Computed values

Within GGA-PBEsol, antiperovskite K3OBr (remark: without LO-TO splitting) is found to have a highest optical phonon frequency at Γ of 246 cm^-1.
PbSrS2O8 (P-3m1) was studied in MACE-MPA-0 (machine-learned potential) (remark: without LO-TO splitting), where its highest optical phonon frequency at Γ equals 1119 cm^-1.
bismuth indate (Pna2_1) was studied in r2SCAN meta-GGA (remark: without LO-TO splitting), where its highest optical phonon frequency at Γ equals 595 cm^-1.
NbRbSe3 (Cmc2_1) (+2% biaxial strain in the (001) plane, other dimensions held) was studied in SevenNet-l3i5 (machine-learned potential) (remark: without LO-TO splitting), where its highest optical phonon frequency at Γ equals 295 cm^-1.
Within MACE-MPA-0 (machine-learned potential), TiTaPdAl3 (Amm2) (remark: without LO-TO splitting) is found to have a highest optical phonon frequency at Γ of 294 cm^-1.
Mg2SiGeSb4 (I-4) was studied in GGA-PBEsol (remark: without LO-TO splitting), where its highest optical phonon frequency at Γ equals 329 cm^-1.
Within HSE06 hybrid DFT, SnNi3 (P6_3/mmc) (-2.4% uniaxial strain along [1-100]) (remark: without LO-TO splitting) is found to have a highest optical phonon frequency at Γ of 274 cm^-1.
Fr4Na4Te3Se (I4mm) was studied in HISS (remark: without LO-TO splitting), where its highest optical phonon frequency at Γ equals 186 cm^-1.
ZnCd2STe2 (Imm2) was studied in GGA-PBEsol (remark: without LO-TO splitting), where its highest optical phonon frequency at Γ equals 247 cm^-1.
Within GGA-PBEsol, NbLaBa2O6 (C2/m) (+2% uniaxial strain along [010], other dimensions held) (remark: without LO-TO splitting) is found to have a highest optical phonon frequency at Γ of 736 cm^-1.
Within r2SCAN meta-GGA, Co6Ti4ScLu (I4/mmm) (at 2.5 GPa) (remark: without LO-TO splitting) is found to have a highest optical phonon frequency at Γ of 327 cm^-1.
Within HSE06 hybrid DFT, Zn4TaZr (F-43m) (remark: without LO-TO splitting) is found to have a highest optical phonon frequency at Γ of 300 cm^-1.
InGaAsBi (P-4m2) was studied in PET-OMat-S (machine-learned potential) (remark: without LO-TO splitting), where its highest optical phonon frequency at Γ equals 203 cm^-1.
Ga2S5 (I4/m) was studied in GGA-PBEsol (remark: without LO-TO splitting), where its highest optical phonon frequency at Γ equals 416 cm^-1.
palladium dioxide (P6_3mc) (+1.5% biaxial strain in the (0001) plane) was studied in rev-vdW-DF2 (remark: without LO-TO splitting), where its highest optical phonon frequency at Γ equals 569 cm^-1.
Within PET-OMat-S (machine-learned potential), Co4Ga3Ge (P4/mmm) (remark: without LO-TO splitting) is found to have a highest optical phonon frequency at Γ of 233 cm^-1.
GaPt2TiSr (I-4m2) was studied in GGA-PBEsol (remark: without LO-TO splitting), where its highest optical phonon frequency at Γ equals 249 cm^-1.
CuKCl2 (R-3m) (-1% biaxial strain in the (0001) plane) was studied in r2SCAN meta-GGA (remark: without LO-TO splitting), where its highest optical phonon frequency at Γ equals 410 cm^-1.
Within r2SCAN meta-GGA, SrGeV2O8 (C2/m) (remark: without LO-TO splitting) is found to have a highest optical phonon frequency at Γ of 974 cm^-1.
Rh3Ca2Sb (R-3m) was studied in GGA-PBEsol (remark: without LO-TO splitting), where its highest optical phonon frequency at Γ equals 275 cm^-1.
ScInAl2O6 (P-3m1) was studied in SevenNet-l3i5 (machine-learned potential) (remark: without LO-TO splitting), where its highest optical phonon frequency at Γ equals 737 cm^-1.
MgCd3STe3 (R3m) was studied in GGA-PBEsol (remark: without LO-TO splitting), where its highest optical phonon frequency at Γ equals 281 cm^-1.
alpha-cristobalite GeO2 (P41212) was studied in GGA-PBEsol (remark: without LO-TO splitting), where its highest optical phonon frequency at Γ equals 909 cm^-1. When GeO2 (rutile, P42/mnm) is measured, the highest zone-centre phonon is 870 cm⁻¹ (B2g Raman).
Within GGA-PBEsol, B6Sb5P (P31m) (+3% shear strain between [11-20] and [0001]) (remark: without LO-TO splitting) is found to have a highest optical phonon frequency at Γ of 698 cm^-1.
Within GFN1-xTB (tight binding), diamond (carbon) (remark: without LO-TO splitting) is found to have a highest optical phonon frequency at Γ of 1320 cm^-1. Experiment gives it a highest zone-centre phonon of 1331 cm⁻¹ (diamond, Raman).
TaCu2Al (P4/mmm) was studied in GGA-PBEsol (remark: without LO-TO splitting), where its highest optical phonon frequency at Γ equals 296 cm^-1.
Within PET-OMat-S (machine-learned potential), Ni2RhLa2 (Immm) (remark: without LO-TO splitting) is found to have a highest optical phonon frequency at Γ of 206 cm^-1.
CoFe7 (R-3m) was studied in r2SCAN meta-GGA (remark: without LO-TO splitting), where its highest optical phonon frequency at Γ equals 308 cm^-1.
thortveitite-type scandium pyrogermanate (+0.75% biaxial strain in the (100) plane) was studied in GGA-PBEsol (remark: without LO-TO splitting), where its highest optical phonon frequency at Γ equals 988 cm^-1.
Within GGA-PBEsol, Al3BN2P2 (P-4m2) (at 4 GPa) (remark: without LO-TO splitting) is found to have a highest optical phonon frequency at Γ of 733 cm^-1.
B2 PdMn (Pm-3m) was studied in HSE06 hybrid DFT (remark: not the ground state; without LO-TO splitting), where its highest optical phonon frequency at Γ equals 196 cm^-1.
Rh2Ti (Cmmm) was studied in HSE06 hybrid DFT (remark: without LO-TO splitting), where its highest optical phonon frequency at Γ equals 290 cm^-1.